Calculated properties

crystal  system  method  remark  result
uncovered (111) face of rhodium  P atom (bonded to 3 Cl, and to Rh of the surface) of intact adsorbed PCl3, adsorbate coverage of 1.01 per nm²  r2SCAN ΔSCF on r2SCAN+rVV10 geometries  its lab check passed, but had no case like this; at best metastable, as a reacted form is lower  core-level P 2p3/2 binding energy (from the Fermi level, calibrated to one measured line) 131.99 eV
α-cristobalite SiO2(101) with 4.9 single silanols per nm²  P atom (in a molecule with no bond to the surface; bonded to 4 O) of intact adsorbed PO(OMe)3, coverage 0.61 per nm²  r2SCAN ΔSCF on r2SCAN+rVV10 geometries  its lab check passed, but had no case like this  core-level P 2p3/2 binding energy (from the vacuum level of the adsorbate-free surface, calibrated to one measured line) 140.20 eV
SiO2/Si(001)  added P atom (bonded to 1 O at 1.64 Å and 2 Si at 2.29 Å; 1.1 Å into the Si from the interface) at a Si dangling bond (backed by two Si and one O) with P in place of the Si (charge 0; 1.1 Å into the Si from the interface) in a stack  r2SCAN ΔSCF on HSE06 geometries  atoms' shifts narrowly missed their lab check; one small model of the interface  core-level P 2p3/2 binding energy (from the valence band maximum of Si, calibrated to one measured line) 129.77 eV
uncovered (110) face of tantalum  P atom (bonded to 4 Ta of the surface) of reacted PH3 (split into P (on Ta) and 3 × H (on Ta)), adsorbate coverage of 0.81 per nm²  PBEsol ΔSCF on r2SCAN+rVV10 geometries  its lab check passed, but had no case like this; other products may be lower  core-level P 2p3/2 binding energy (from the Fermi level, calibrated to one measured line) 127.83 eV
clean 4H-SiC (11-20)  P atom (in PH2; bonded to 2 H, and to C of the surface) of reacted PH3 (split into PH2 (on C) and H (on Si)), adsorbate coverage of 0.93 per nm²  HSE06 ΔSCF on r2SCAN+rVV10 geometries  its lab check passed, but had no case like this; other products may be lower  core-level P 2p3/2 binding energy (from the vacuum level of the adsorbate-free surface, calibrated to one measured line) 136.65 eV